DFT results

When Ga for Ge in plane 1 (site 4, with 3 Ti, 2 Ge and 1 Si as neighbours) at a contact of amorphous Ti0.50(Si,Ge)0.50 on Si0.5Ge0.5, sample 9 is calculated with r2SCAN (VASP, relaxed), the impurity segregation energy from the bulk is -0.532 eV, the electron Schottky barrier shift ΔφBn is 0.137 eV and the change in volume relative to the undoped structure is -2.62 Å³.

We ran HSE06 with spin–orbit coupling on As for Si in plane 2 (site 3, with 4 Si as neighbours) at a contact of amorphous Ni0.50Si0.50 on Si, sample 4 and found that its impurity segregation energy from the bulk is -1.01 eV and its electron Schottky barrier shift ΔφBn is -0.534 eV.

When Sn_Si at the a-Ti₀.₅₀Si₀.₅₀/Si contact (plane 3, site 1, 4 Si neighbours, sample 3) is calculated with r2SCAN (VASP, relaxed, force limit: 0.01, spin orbit: False), the impurity segregation energy from the bulk is 0.0391 eV, the electron Schottky barrier shift ΔφBn is -0.0331 eV and the change in volume relative to the undoped structure is 9.34 Å³.

We ran r2SCAN (VASP, relaxed) on B for Si in plane 1 (site 3, with 1 Ti and 4 Si as neighbours) at a contact of amorphous Ti0.33Si0.67 on Si, sample 3 and found that its impurity segregation energy from the bulk is -0.436 eV, its electron Schottky barrier shift ΔφBn is 0.267 eV and its change in volume relative to the undoped structure is -10.2 Å³.

We ran PET-MAD (a learned potential, unrelaxed) on Ga for Si in the film (site 7, with 7 Ti and 1 Si as neighbours) at a contact of amorphous Ti0.50Si0.50 on Si, sample 15 and found that its impurity segregation energy from the bulk is -0.0372 eV.

We ran r2SCAN (VASP, relaxed) on Se for Ge in the film (site 10, with 6 Ti and 1 Ge as neighbours) at a contact of amorphous Ti0.50(Si,Ge)0.50 on Si0.5Ge0.5, wide sample 3 and found that its impurity segregation energy from the bulk is -2.70 eV, its electron Schottky barrier shift ΔφBn is 0.0109 eV and its change in volume relative to the undoped structure is -0.0444 Å³.

When sample 2 of the contact of amorphous Ti₀.₃₃(Si,Ge)0.67 on Si₀.₅Ge₀.₅ with Ge replaced by S at plane 2, site 4 (2 Ge and 2 Si neighbours) is calculated with r2SCAN (VASP, relaxed), the impurity segregation energy from the bulk is -1.40 eV, the electron Schottky barrier shift ΔφBn is -0.854 eV and the change in volume relative to the undoped structure is 2.09 Å³.

When As for Si in plane 3 (site 1, with 4 Si as neighbours) at a contact of amorphous Ti0.50Si0.50 on Si, sample 14 is calculated with HSE06 with spin–orbit coupling, the impurity segregation energy from the bulk is -0.353 eV and the electron Schottky barrier shift ΔφBn is -0.160 eV.

We ran r2SCAN (our DFT code, unrelaxed, k points: 4) on P_Si at the a-Co₀.₅₀Si₀.₅₀/Si contact (plane 5, site 1, 4 Si neighbours, sample 1) and found that its impurity segregation energy from the bulk is -0.587 eV and its electron Schottky barrier shift ΔφBn is -0.854 eV.

When Se for Si in the film (site 3, with 7 Ti and 2 Si as neighbours) at a contact of amorphous Ti0.50Si0.50 on Si, wide sample 3 is calculated with PET-MAD (a learned potential, unrelaxed), the impurity segregation energy from the bulk is -1.02 eV.

We ran HSE06 with spin–orbit coupling on the Sb-for-Si substitution in layer 2 of a-Ti₀.₅₀Si₀.₅₀/Si interface sample 23 (site 3, NN: 2 Ti + 3 Si) and found that its impurity segregation energy from the bulk is -0.692 eV and its electron Schottky barrier shift ΔφBn is -0.298 eV.

We ran r2SCAN (VASP, relaxed) on Sb for Si in plane 4 (site 1, with 1 Ge and 3 Si as neighbours) at a contact of amorphous Ti0.33(Si,Ge)0.67 on Si0.5Ge0.5, sample 4 and found that its impurity segregation energy from the bulk is -0.302 eV, its electron Schottky barrier shift ΔφBn is -0.571 eV and its change in volume relative to the undoped structure is 8.32 Å³.

We ran r2SCAN (VASP, relaxed) on Al_Si at the a-Mo₀.₃₃Si₀.₆₇/Si contact (plane 3, site 1, 4 Si neighbours, sample 1) and found that its impurity segregation energy from the bulk is -0.316 eV, its electron Schottky barrier shift ΔφBn is 0.443 eV and its change in volume relative to the undoped structure is 1.55 Å³.

We ran r2SCAN (VASP, relaxed, force limit: 0.01) on phosphorus substituted for silicon at site 5 (next to 1 Ti and 4 Si) in atomic layer 1 of wide sample 6 of an amorphous Ti₀.₅₀Si₀.₅₀ contact on silicon and found that its impurity segregation energy from the bulk is -0.443 eV, its electron Schottky barrier shift ΔφBn is -0.0545 eV and its change in volume relative to the undoped structure is -3.98 Å³.

When the In-for-Si substitution in layer 2 of a-Ti₀.₅₀Si₀.₅₀/Si interface sample 23 (site 2, NN: 1 Ti + 4 Si) is calculated with r2SCAN (VASP, relaxed, spin orbit: False), the impurity segregation energy from the bulk is -1.04 eV, the electron Schottky barrier shift ΔφBn is 0.0148 eV and the change in volume relative to the undoped structure is 5.64 Å³.

We ran r2SCAN (VASP, relaxed) on S for Si in plane 1 (site 2, with 1 Ti and 4 Si as neighbours) at a contact of amorphous Ti0.33Si0.67 on Si, sample 3 and found that its impurity segregation energy from the bulk is -1.97 eV, its electron Schottky barrier shift ΔφBn is -0.373 eV and its change in volume relative to the undoped structure is -2.34 Å³.

When C in a void of the film (site 3, with 1 Ti and 4 Si as neighbours) at a contact of amorphous Ti0.50Si0.50 on Si, sample 2 is calculated with HSE06 with spin–orbit coupling, the impurity segregation energy from the bulk is -0.395 eV and the electron Schottky barrier shift ΔφBn is 0.0696 eV.

When Si-site P at the junction of amorphous Ti₀.₅₀(Si,Ge)0.50 with Si₀.₅Ge₀.₅ (sample no. 14, layer 2, site no. 1, local environment: 2 Ge, 2 Si) is calculated with r2SCAN (VASP, relaxed), the impurity segregation energy from the bulk is -0.802 eV, the electron Schottky barrier shift ΔφBn is -0.184 eV and the change in volume relative to the undoped structure is -0.569 Å³.

When S_Ge in the film at the a-Ti₀.₅₀Ge₀.₅₀/Ge interface (sample 4, site 1, neighbors: 1 Ti, 4 Ge) is calculated with PET-MAD (a learned potential, unrelaxed), the impurity segregation energy from the bulk is -1.03 eV.

We ran r2SCAN (VASP, relaxed, k points: 4, spin orbit: False) on In_Si at the a-Pt₀.₅₀Si₀.₅₀/Si contact (plane 4, site 1, 4 Si neighbours, sample 3) and found that its impurity segregation energy from the bulk is -0.2 eV, its electron Schottky barrier shift ΔφBn is -0.156 eV and its change in volume relative to the undoped structure is 10.4 Å³.

We ran PET-MAD (a learned potential, unrelaxed) on the In-for-Si substitution in layer 1 of a-Mo₀.₃₃Si₀.₆₇/Si interface sample 3 (site 4, NN: 1 Mo + 3 Si) and found that its impurity segregation energy from the bulk is -0.63 eV.

We ran r2SCAN (VASP, relaxed) on the As dopant occupying void site 3, surrounded by 3 Ti, 3 Ge and 1 Si atoms, in the film of amorphous-Ti₀.₆₂(Si,Ge)0.38-on-Si₀.₅Ge₀.₅ contact sample 1 and found that its impurity segregation energy from the bulk is -1.23 eV, its electron Schottky barrier shift ΔφBn is 0.0142 eV and its change in volume relative to the undoped structure is 7.16 Å³.

When P for Ge in plane 2 (site 2, with 4 Ge as neighbours) at a contact of amorphous Ti0.50Ge0.50 on Ge, sample 1 is calculated with PET-MAD (a learned potential, unrelaxed), the impurity segregation energy from the bulk is -0.181 eV.

We ran r2SCAN (VASP, relaxed, force limit: 0.01) on B_Si at the a-Ti₀.₃₃(Si,Ge)0.67/Si₀.₅Ge₀.₅ contact (sample 4, plane 1, site 2, neighbors: 2 Ti, 2 Ge, 2 Si) and found that its impurity segregation energy from the bulk is -0.24 eV, its electron Schottky barrier shift ΔφBn is 0.131 eV and its change in volume relative to the undoped structure is -8.73 Å³.